DFT results

DFT (PBEsol) gives Hf0.5Zr0.5O2:Zn (Pca2₁, 6.25% cation-site substitution, 3.12% of O sites vacant for charge balance) (zero external stress, single Hf15Zr15Zn2O62 SQS cell, concerted ferroelectric switching via tetragonal geometry) (remark: not checked against measurements) a polarisation switching barrier of 35.3 meV per formula unit, a relative energy of the reversed state (initial state = 0, dopants not redistributed) of 4.9 meV per formula unit and a switched charge density along c divided by two (Ps) of 46.2 μC/cm².

DFT (r2SCAN) gives Ti-doped polar orthorhombic ZrO2 (Pca2₁) with Ti on 6.25% of cation sites ((111) epitaxial film, biaxial strain of -1%, alloy modelled by one Zr30Ti2O64 SQS, spatially uniform switching via a tetragonal structure) (remark: not checked against measurements) a polarisation switching barrier of 31.6 meV per formula unit, a relative energy of the reversed state (initial state = 0, dopants not redistributed) of 0.1 meV per formula unit and a switched charge density along c divided by two (Ps) of 52.7 μC/cm².

DFT (LDA) gives wurtzite GaN with Sc on 8.33% of the cation sites ((0001) film at 0% biaxial strain, one quasi-random Ga44Sc4N48 cell, uniform polarization reversal through the layered hexagonal structure) (remark: not checked against measurements) a polarisation switching barrier of 512.2 meV per formula unit and a relative energy of the reversed state (initial state = 0, dopants not redistributed) of -0.1 meV per formula unit.

HSE06 on r²SCAN+rVV10 geometries gives the polar orthorhombic Pca21 phase of ZrO2 in which yttrium replaces 6.25% of the cations, filling consecutive cation planes normal to c one at a time, and 1.56% of the oxygen atoms are removed for charge balance (stress-free Zr30Y2O63 supercell, uniform polarization switching through the Pbcm phase, oxygen passing through the cation planes) (remark: not checked against measurements) a polarisation switching barrier of 175.0 meV per formula unit.

HSE06 on r²SCAN+rVV10 geometries predicts that polar orthorhombic (Pca21) HfO2 with Al on 6.25% of the cation sites, Y on 6.25% of the cation sites and compensating vacancies on 3.12% of the O sites (stress-free, one quasi-random Hf28Al2Y2O62 cell, uniform polarization reversal with the polar and spacer layers swapping roles) (remark: not checked against measurements; the polar phase is strongly distorted) has a polarisation switching barrier of 33.4 meV per formula unit.

DFT (r2SCAN) gives Y,Si-codoped polar orthorhombic (Pca2_1) HfO2 with Y on 6.25% and Si on 3.12% of the cation sites and compensating vacancies on 1.56% of the O sites (zero stress, single Hf29Y2SiO63 SQS, homogeneous polarization switching via Pbcm, O ions crossing the cation planes) (remark: not checked against measurements) a polarisation switching barrier of 164.1 meV per formula unit, a relative energy of the reversed state (initial state = 0, dopants not redistributed) of 9.9 meV per formula unit and a switched charge density along c divided by two (Ps) of 71.7 μC/cm².

r²SCAN+rVV10 predicts that Ce-doped polar orthorhombic HfO2 (Pca2₁) with Ce on 6.25% of cation sites ((111)-oriented film at -1% biaxial strain, single Hf30Ce2O64 special quasirandom structure, lowest unconstrained polarization-switching path found for 32 formula units) (remark: not checked against measurements) has a polarisation switching barrier of 43.9 meV per formula unit.

DFT (PBEsol) gives Sc-substituted polar orthorhombic Hf0.5Zr0.5O2 with Sc on 6.25% of cation sites, having compensating vacancies on 1.56% and uncompensated vacancies on 3.12% of its O sites (zero stress, single Hf15Zr15Sc2O61 SQS, homogeneous polarization switching via Pbcm, O ions crossing the cation planes) (remark: not checked against measurements) a polarisation switching barrier of 144.9 meV per formula unit, a relative energy of the reversed state (initial state = 0, dopants not redistributed) of 14.9 meV per formula unit and a switched charge density along c divided by two (Ps) of 66.1 μC/cm².

DFT (LDA) gives Hf0.5Zr0.5O2:Nd (Pca2₁, 12.5% cation-site substitution, 3.12% of O sites vacant for charge balance) (zero stress, single Hf14Zr14Nd4O62 SQS, homogeneous polarization switching via Pbcm, O ions crossing the cation planes) (remark: not checked against measurements) a polarisation switching barrier of 158.4 meV per formula unit, a relative energy of the reversed state (initial state = 0, dopants not redistributed) of 27.5 meV per formula unit and a switched charge density along c divided by two (Ps) of 70.1 μC/cm².

DFT (r2SCAN) gives lanthanum-doped wurtzite Al0.75Sc0.25N (16.7% of cation sites) ((0001)-oriented film at 0% biaxial strain, single Al28Sc12La8N48 special quasirandom structure, lowest unconstrained polarization-switching path found for 48 formula units) (remark: not checked against measurements) a polarisation switching barrier of 23.2 meV per formula unit.

HSE06 on r²SCAN+rVV10 geometries predicts that Gd,Ge-codoped polar orthorhombic (Pca2_1) ZrO2 with Gd on 6.25% and Ge on 3.12% of the cation sites and compensating vacancies on 1.56% of the O sites (zero external stress, single Zr29Gd2GeO63 SQS cell, concerted ferroelectric switching via tetragonal geometry) (remark: not checked against measurements; probably an upper bound) has a polarisation switching barrier of 29.5 meV per formula unit.

DFT (LDA) predicts that polar orthorhombic (Pca21) HfO2 with Mg on 3.12% of the cation sites and compensating vacancies on 1.56% of the O sites ((111) film at -3% biaxial strain, one quasi-random Hf31MgO63 cell, lowest unconstrained path found for polarization reversal in 32 formula units) (remark: not checked against measurements; the path passes a structure below both polar states) has a polarisation switching barrier of 24.0 meV per formula unit.

DFT (LDA) predicts that Y/Ta co-substituted Pca2₁ ZrO2 (Y on 6.25% of cation sites, Ta on 6.25% of cation sites) ((001) epitaxial film, biaxial strain of 0%, alloy modelled by one Zr28Y2Ta2O64 SQS, spatially uniform switching where the spacer layers turn polar and the polar layers turn into spacers) (remark: not checked against measurements) has a polarisation switching barrier of 34.0 meV per formula unit, a relative energy of the reversed state (initial state = 0, dopants not redistributed) of -1.7 meV per formula unit and a switched charge density along c divided by two (Ps) of 55.9 μC/cm².

DFT (LDA) gives Ce-doped polar orthorhombic Hf0.5Zr0.5O2 (Pca2₁) with Ce on 6.25% of cation sites ((111)-oriented film at -1% biaxial strain, single Hf15Zr15Ce2O64 special quasirandom structure, lowest unconstrained polarization-switching path found for 32 formula units) (remark: not checked against measurements) a polarisation switching barrier of 32.4 meV per formula unit.

DFT (PBEsol) predicts that polar orthorhombic (Pca21) Hf0.5Zr0.5O2 with La on 6.25% of the cation sites and compensating vacancies on 1.56% of the O sites ((001) film at -2% biaxial strain, one quasi-random Hf15Zr15La2O63 cell, uniform polarization reversal with the polar and spacer layers swapping roles) (remark: not checked against measurements) has a polarisation switching barrier of 55.0 meV per formula unit, a relative energy of the reversed state (initial state = 0, dopants not redistributed) of 38.2 meV per formula unit and a switched charge density along c divided by two (Ps) of 52.8 μC/cm².

DFT (r2SCAN) predicts that ZrO2:Sr (Pca2₁, 3.12% cation-site substitution, 1.56% of O sites vacant for charge balance) ((001)-oriented film at 0% biaxial strain, single Zr31SrO63 special quasirandom structure, lowest unconstrained polarization-switching path found for 32 formula units) (remark: not checked against measurements) has a polarisation switching barrier of 32.1 meV per formula unit.